gaseous Pt(acac)2, name: bis(acetylacetonato)platinum
functional: ωB97M-V without VV10//ωB97X-D3(BJ)
dipole moment: 0.00 D

gaseous In(C7H14NOS)3 (C7H14NOS has SMILES CC(C)N(C(=O)[S-])C(C)C), from the crystal with space group P-1, 2 formula units per primitive cell
functional: rev-vdW-DF2
dipole moment: 2.19 D
lowest harmonic wavenumber: 9 cm-1
mean In-O bond length: 2.269 Å
mean In-S bond length: 2.568 Å

gaseous Zn(NCO)2, name: bis(isocyanato)zinc
functional: ωB97M-V without VV10//ωB97X-D3(BJ)
dipole moment: 0.58 D

gaseous Br2
functional: PBE0-D3(BJ)
dipole moment: 0.00 D
HOMO energy: -8.07 eV
computed HOMO-LUMO gap: 4.53 eV
zero-point energy: 2.0 kJ/mol
standard entropy at 298 K: 245 J/(mol K)

gaseous [Al(iBu)3]2
functional: PBE0-D3(BJ)
dipole moment: 0.79 D
HOMO energy: -6.75 eV
computed HOMO-LUMO gap: 6.45 eV
zero-point energy: 1919.2 kJ/mol
standard entropy at 298 K: 922 J/(mol K)
harmonic wavenumber of the strongest infrared band: 3111 cm-1

gaseous Nb(C8H5F3NO)(OiPr)4 (C8H5F3NO has SMILES [O-]C(=Cc1ccccn1)C(F)(F)F), from the crystal with space group P21/c, 4 formula units per primitive cell
functional: rev-vdW-DF2
dipole moment: 4.49 D
mean Nb-O bond length: 1.950 Å
mean Nb-N bond length: 2.377 Å

gaseous Te(SMe)2
functional: PBE0-D3(BJ)
dipole moment: 0.49 D
HOMO energy: -6.42 eV
computed HOMO-LUMO gap: 5.07 eV
zero-point energy: 205.0 kJ/mol
standard entropy at 298 K: 393 J/(mol K)
harmonic wavenumber of the strongest infrared band: 3058 cm-1

gaseous Hf(OMe), name: methoxohafnium
functional: ωB97M-V without VV10//ωB97X-D3(BJ)
dipole moment: 1.03 D

gaseous In(NCO)3, name: tris(isocyanato)indium
functional: ωB97M-V without VV10//ωB97X-D3(BJ)
dipole moment: 0.01 D

gaseous Co(SiCl3)(CO)3, name: tricarbonyl(trichlorosilyl)cobalt
functional: ωB97M-V without VV10//ωB97X-D3(BJ)
dipole moment: 1.30 D

gaseous SiH(NHtBu)2, name: bis(tert-butylamido)hydridosilicon
functional: ωB97M-V without VV10//ωB97X-D3(BJ)
dipole moment: 1.00 D

gaseous Hf(OSiCl(OSiH3)2)Cl3
functional: ωB97X-D3(BJ)
dipole moment: 1.24 D

two-atom system of uncharged Cl and Sc in free space, lowest-lying state found, taken as positive with the positive pole at Sc
functional: scalar-relativistic r2SCAN
dipole moment (1.6 Å apart): 0.86 D
dipole moment (1.8 Å apart): 0.96 D
dipole moment (2 Å apart): 2.60 D

two-atom system of uncharged Cl and Sb in free space, lowest-lying state found, taken as positive with the positive pole at Sb
functional: scalar-relativistic r2SCAN
dipole moment (2 Å apart): 0.01 D
dipole moment (2.2 Å apart): 1.13 D

gaseous ZnH(NiPr2)
functional: PBE0-D3(BJ)
dipole moment: 0.88 D
HOMO energy: -5.72 eV
computed HOMO-LUMO gap: 5.52 eV
zero-point energy: 526.2 kJ/mol
standard entropy at 298 K: 431 J/(mol K)
harmonic wavenumber of the strongest infrared band: 2005 cm-1

gaseous InMe2(tBu)
functional: PBE0-D3(BJ)
dipole moment: 0.13 D
HOMO energy: -6.16 eV
computed HOMO-LUMO gap: 5.23 eV
zero-point energy: 499.1 kJ/mol
standard entropy at 298 K: 479 J/(mol K)
harmonic wavenumber of the strongest infrared band: 2983 cm-1